Simulation summary

r2SCAN meta-GGA gives IrAl (CsCl prototype), Σ3 (112)[1-10] symmetric tilt grain boundary, Cu on Ir site (Ir substitutional site, 1.4 Å off the boundary plane, 1 solute/0.88 nm²) (remark: not checked against measurements) a segregation energy from a substitutional site in bulk IrAl (negative if bound) of -0.54 eV.